DFT results

crystal & symmetry & method & result \\
\hline
Ca3MgSn2 & Ibam, no. 72 & DFT-r2SCAN & average net Bader charge per Ca atom 1.33 e; average net Bader charge per Mg atom 1.37 e; average net Bader charge per Sn atom -2.69 e \\
HfZn2Sn & P4/mmm & DFT-r2SCAN & average net Bader charge per Hf atom 1.26 e; average net Bader charge per Zn atom -0.33 e; average net Bader charge per Sn atom -0.60 e \\
BaCeCuTe3 & Cmcm, no. 63 & r2SCAN+rVV10 & average net Bader charge per Ba atom 1.42 e; average net Bader charge per Ce atom 1.67 e; average net Bader charge per Cu atom 0.15 e; average net Bader charge per Te atom -1.08 e \\
La2Pd12Sb7 & P-3 & DFT-r2SCAN & average net Bader charge per La atom 1.60 e; average net Bader charge per Pd atom -0.40 e; average net Bader charge per Sb atom 0.23 e \\